Simulation summary

crystal, case, functional, remark, result
gas-phase conversion of InCl2I to InClI2 via protonolysis by HI with release of HCl, -, ωB97X-D3(BJ), -, reaction entropy change ΔS at 298 K and a pressure of 1 bar -4.2 J/(mol K); zero-point energy correction to the reaction enthalpy 2.3 kJ/mol
gas-phase ligand exchange via proton transfer AlF3 + (CH3)3CNH2 → Al((CH3)3CNH)F2 + HF, -, ωB97X-D3(BJ), -, reaction entropy change ΔS at 298 K and a pressure of 1 bar -18.4 J/(mol K); zero-point energy correction to the reaction enthalpy -7.6 kJ/mol
gas-phase reaction Ir(hfac)(CO)2 + HCl → IrCl(CO)2 + Hhfac, "Hhfac: hexafluoroacetylacetone (enol), hfac: hexafluoroacetylacetonate", ωB97X-D3(BJ), -, reaction entropy change ΔS at 298 K and a pressure of 1 bar 58.4 J/(mol K); zero-point energy correction to the reaction enthalpy 10.0 kJ/mol
oxidative addition CoH(PF3)3(g) + Si2H6(g) → CoH(SiH3)2(PF3)3(g), -, ωB97X-D3(BJ), -, reaction entropy change ΔS at 298 K and a pressure of 1 bar -189.9 J/(mol K); zero-point energy correction to the reaction enthalpy 14.0 kJ/mol
gas-phase protolysis Ti(N(CH3)2)2Cl2 + HCl → Ti(N(CH3)2)Cl3 + HN(CH3)2, -, ωB97X-D3(BJ), -, reaction entropy change ΔS at 298 K and a pressure of 1 bar 21.3 J/(mol K); zero-point energy correction to the reaction enthalpy 13.4 kJ/mol
gas-phase oxidative addition TaHCp2 + GeH4 → TaH2(GeH3)Cp2, -, ωB97X-D3(BJ), -, reaction entropy change ΔS at 298 K and a pressure of 1 bar -162.9 J/(mol K); zero-point energy correction to the reaction enthalpy 14.5 kJ/mol
the gas-phase protolysis SiI2(CH3)(N(CH3)2) + HI → SiI3N(CH3)2 + CH4, -, ωB97X-D3(BJ), -, reaction entropy change ΔS at 298 K and a pressure of 1 bar -13.9 J/(mol K); zero-point energy correction to the reaction enthalpy 8.1 kJ/mol
gas-phase formation of AlH2(C2H5) and BH2CH2CH3 from AlH(C2H5)2 and BH3 via ligand exchange, -, ωB97X-D3(BJ), -, reaction entropy change ΔS at 298 K and a pressure of 1 bar 28.7 J/(mol K); zero-point energy correction to the reaction enthalpy 0.8 kJ/mol
gas-phase protolysis Pt(CH3)3Cp + N2H4 → Pt(NH2NH)(CH3)3 + CpH, -, ωB97X-D3(BJ), -, reaction entropy change ΔS at 298 K and a pressure of 1 bar 7.2 J/(mol K); zero-point energy correction to the reaction enthalpy -5.1 kJ/mol
gas-phase abstraction Rh(C2H4)2(acac) + Cl → Rh(CH3C(O)CHC(CH2)O)(C2H4)2 + HCl, acac: acetylacetonate, ωB97X-D3(BJ), -, reaction entropy change ΔS at 298 K and a pressure of 1 bar 23.9 J/(mol K); zero-point energy correction to the reaction enthalpy -16.9 kJ/mol
gas-phase ligand exchange Ir(EtCp)(CO)2 + AlCl3 → IrCl(CO)2 + Al(EtCp)Cl2, -, ωB97X-D3(BJ), -, reaction entropy change ΔS at 298 K and a pressure of 1 bar 19.0 J/(mol K); zero-point energy correction to the reaction enthalpy -0.5 kJ/mol
the gas-phase protolysis InF3 + (CH3)2NNH2 → In(CH3N(CH3)NH)F2 + HF, -, ωB97X-D3(BJ), -, reaction entropy change ΔS at 298 K and a pressure of 1 bar -19.5 J/(mol K); zero-point energy correction to the reaction enthalpy -8.7 kJ/mol
the gas-phase protolysis TaCl5 + CH3SH → Ta(CH3S)Cl4 + HCl, -, ωB97X-D3(BJ), -, reaction entropy change ΔS at 298 K and a pressure of 1 bar -14.0 J/(mol K); zero-point energy correction to the reaction enthalpy -2.7 kJ/mol
Hf(N(CH3)2)4(g) + OH(g) → Hf(CH3NCH2)(N(CH3)2)3(g) + H2O(g), -, ωB97X-D3(BJ), -, reaction entropy change ΔS at 298 K and a pressure of 1 bar 21.7 J/(mol K); zero-point energy correction to the reaction enthalpy -2.4 kJ/mol
gas-phase reaction Mo(N(CH3)2)4 + cyclo[NHSiH2NHSiH2] → Mo(cyclo[NSiH2NHSiH2])(N(CH3)2)3 + HN(CH3)2, second reactant: a molecular model of a silazane ring of two Si; surface modeled: silicon nitride, ωB97X-D3(BJ), a structure keeps a stray imaginary mode, reaction entropy change ΔS at 298 K and a pressure of 1 bar 17.5 J/(mol K); zero-point energy correction to the reaction enthalpy 3.3 kJ/mol
the gas-phase reaction HfEt(OMe)3 → Hf(OMe)3 + Et, -, PBE0-D3(BJ), not checked against measurements, molar reaction entropy Δ_rS_m at 298 K and 1 bar 191 J/(mol K)
the gas-phase oxidative addition Ru(CO)4 + GeH4 → RuH(GeH3)(CO)4, -, ωB97X-D3(BJ), -, reaction entropy change ΔS at 298 K and a pressure of 1 bar -149.1 J/(mol K); zero-point energy correction to the reaction enthalpy 8.7 kJ/mol
the gas-phase protolysis WH2Cp2 + (CH3)3CNH2 → WH((CH3)3CNH)Cp2 + H2, -, ωB97X-D3(BJ), -, reaction entropy change ΔS at 298 K and a pressure of 1 bar -63.7 J/(mol K); zero-point energy correction to the reaction enthalpy -20.5 kJ/mol
gas-phase abstraction Ti(N(CH3)2)2Cl2 + CH3 → Ti(CH3NCH2)(N(CH3)2)Cl2 + CH4, -, ωB97X-D3(BJ), -, reaction entropy change ΔS at 298 K and a pressure of 1 bar -0.3 J/(mol K); zero-point energy correction to the reaction enthalpy 8.6 kJ/mol
gas-phase reaction Ru(cyclo[CHCHCHCHN])(EtCp) + Si(CH3)(OSiH3)3 → Ru(cyclo[CHCHCHCHN])(CH3) + Si(OSiH3)3(cyclo[C(CH2CH3)CHCHCHCH]), second reactant: a molecular model of a methyl; surface modeled: a low-k organosilicate, ωB97X-D3(BJ), -, reaction entropy change ΔS at 298 K and a pressure of 1 bar 21.7 J/(mol K); zero-point energy correction to the reaction enthalpy -9.8 kJ/mol
gas-phase abstraction Rh(EtCp)(CO)2 + Br → Rh(cyclo[C(CHCH3)CHCHCHCH])(CO)2 + HBr, -, ωB97X-D3(BJ), -, reaction entropy change ΔS at 298 K and a pressure of 1 bar 33.7 J/(mol K); zero-point energy correction to the reaction enthalpy -21.8 kJ/mol
gas-phase abstraction reaction between Ru(CH2CHCHCH2)(PhEt) and Br yielding Ru(cyclo[C(CH2CH2)CHCHCHCHCH])(CH2CHCHCH2) plus HBr, PhEt: ethylbenzene, ωB97X-D3(BJ), -, reaction entropy change ΔS at 298 K and a pressure of 1 bar 28.6 J/(mol K); zero-point energy correction to the reaction enthalpy -23.0 kJ/mol
the gas-phase protolysis Sc(CH3O)2Cl + CH3OH → Sc(CH3O)3 + HCl, -, ωB97X-D3(BJ), -, reaction entropy change ΔS at 298 K and a pressure of 1 bar -10.6 J/(mol K); zero-point energy correction to the reaction enthalpy -12.8 kJ/mol
gas-phase reaction Ti(C5Me5)(OMe)3 + H2 → Ti(C5Me5)H(OMe)2 + MeOH, -, PBE0-D3(BJ), not checked against measurements, molar reaction entropy Δ_rS_m at 298 K and 1 bar 43 J/(mol K)
gas-phase conversion of Al(CH3)2Cl to Al(CH3)(PH2)Cl via protonolysis by PH3 with release of CH4, -, ωB97X-D3(BJ), -, reaction entropy change ΔS at 298 K and a pressure of 1 bar -5.5 J/(mol K); zero-point energy correction to the reaction enthalpy 7.2 kJ/mol
gas-phase conversion of SnCl2I2 to SnClI3 via protonolysis by HI with release of HCl, -, ωB97X-D3(BJ), -, reaction entropy change ΔS at 298 K and a pressure of 1 bar -8.9 J/(mol K); zero-point energy correction to the reaction enthalpy 2.1 kJ/mol
gas-phase ligand exchange Ir(acac)3 + AlH3 → IrH(acac)2 + AlH2(acac), acac: acetylacetonate, ωB97X-D3(BJ), -, reaction entropy change ΔS at 298 K and a pressure of 1 bar 46.6 J/(mol K); zero-point energy correction to the reaction enthalpy 8.3 kJ/mol
the gas-phase ligand exchange Rh(EtCp)(chd) + AlCl3 → Rh(chd)Cl + Al(EtCp)Cl2, "chd: 1,3-cyclohexadiene", ωB97X-D3(BJ), -, reaction entropy change ΔS at 298 K and a pressure of 1 bar 28.1 J/(mol K); zero-point energy correction to the reaction enthalpy -0.1 kJ/mol
gas-phase conversion of RhCl3 to Rh(PH2)Cl2 via protonolysis by PH3 with release of HCl, -, ωB97X-D3(BJ), a ground state's spin is unsure, reaction entropy change ΔS at 298 K and a pressure of 1 bar 6.7 J/(mol K); zero-point energy correction to the reaction enthalpy -1.2 kJ/mol
gas-phase protolysis SiCl(CH3)3 + CH3C(O)OH → Si(CH3)3(OC(CH3)(O)) + HCl, -, ωB97X-D3(BJ), -, reaction entropy change ΔS at 298 K and a pressure of 1 bar -19.6 J/(mol K); zero-point energy correction to the reaction enthalpy -11.6 kJ/mol
gas-phase ligand exchange In(CH3)3 + Si(CH3)3(N(CH3)2) → In(N(CH3)2)(CH3)2 + Si(CH3)4, -, ωB97X-D3(BJ), -, reaction entropy change ΔS at 298 K and a pressure of 1 bar -36.0 J/(mol K); zero-point energy correction to the reaction enthalpy 2.5 kJ/mol
gas-phase conversion of Sn(CH3O)2(CH3)2 to Sn(CH3O)3(CH3) via protonolysis by CH3OH with release of CH4, -, ωB97X-D3(BJ), -, reaction entropy change ΔS at 298 K and a pressure of 1 bar -41.9 J/(mol K); zero-point energy correction to the reaction enthalpy -0.7 kJ/mol